Computed values

* gallium nitride, Fe_Ga-Be_i associate, charge +1, spin 2, about Cs symmetry, nucleus: Ga with 4 N at 1.92 to 1.96 Å, 3.23 Å from the atom with the most spin: r²SCAN on HSE06 geometries quadrupole coupling eQVzz/h of ⁶⁹Ga 4.75 MHz, net spin on the atom (in its Voronoi cell) 0.010 electrons